Simulation summary

Q: What does r2SCAN meta-GGA give for TiN [Fm-3m] (in tension along [221], other stresses relaxed) (remark: past the first instability in r2SCAN)?
A: The Ti-N bond length (most elongated bond of this type) under a tensile strain of 30% is 2.422 angstrom, the Ti-N bond length (most elongated bond of this type) under a tensile strain of 32.5% is 2.455 angstrom, the Ti-N bond length (most elongated bond of this type) under a tensile strain of 35% is 2.489 angstrom and the Ti-N bond length (most elongated bond of this type) under a tensile strain of 37.5% is 2.523 angstrom.